When a (112̄0)-oriented surface of molybdenum dinitride [P6̄m2, no. 187] (5.8 Å film) is calculated with LDA, the work function is 3.7 eV.

When Mn_Cr in Cr1 Fr1 N2 [Fd3̄m, no. 227] (1 in 8) is calculated with rMS-RPBEl, the density of states within about 0.4 eV of the Fermi level is 0.392 states/eV per atom.